DFT results

PBEsol run on Nb5W4 (space group I4/mmm) finished: N(E) within ~0.2 eV of EF = 0.745 states/eV per atom
v2-sregTM run on intermetallic MgPd5Al2 (space group I4/mmm, tetragonal) (remark: doubtful: the average over energy may be far from the value at the Fermi level itself, and can even change the other way) finished: N(E) within ~0.2 eV of EF = 0.347 states/eV per atom